Computed values

Q: What does vdW-DF2 give for a neutral Nb vacancy defect (Vac_Nb) in NbRu₃Al₂ (P4/mmm, #123) (24-atom host supercell, chemical potentials taken from the elemental phases) (remark: doubtful: it includes the strain energy of another functional's geometry)?
A: The E_f is 2.09 eV.

In experiments on Mg0.5Zn0.5O (alloy), the band gap is 4.5 eV (film, metastable solid solution).
Task: estimate the HSE06 hybrid DFT result for the (100) ordered Mg₀.₅Zn₀.₅O surface (P4/nmm, #129) (6.0 Å thick).
Answer: calculated bandgap 2.39 eV

Q: What does SevenNet-l3i5 (machine-learned potential) give for Mn₈Ge (I4/mmm, #139)?
A: The average volume per atom is 11.1 Å³ per atom.

Task: estimate the PET-OMAD-S (machine-learned potential) result for the (100) ordered InSe₀.₅S₀.₅ surface (P2/m, #10) (9.3 Å thick).
Answer: surface formation energy 0.48 J m-2

Q: What does GAM give for Lu substituting for Y in Y2Si2O7 (P21/m) (1 in 8) (remark: doubtful: it includes the strain energy of another functional's geometry)?
A: The ΔE_sub is 0.26 eV.

Q: What does WC give for CuAuAl₂Se₄ (I-4, #82) (remark: doubtful: it includes the strain energy of another functional's geometry)?
A: The enthalpy of mixing ΔH_mix from the I-42d end members CuAlSe₂ and AuAlSe₂ is 2.160 meV/atom.

Q: What does r2SCAN meta-GGA give for the (010) surface of HfNiP (Pnma) (7.3 Å film)?
A: The surface formation energy is 2.20 J m-2.

Q: What does DFT (PBEsol) give for a neutral N vacancy defect (Vac_N) in ordered In₀.₂₅Ga₀.₇₅N (I-42m, #121) (32-atom host supercell, chemical potentials taken from the elemental phases)?
A: The E_f is 2.78 eV.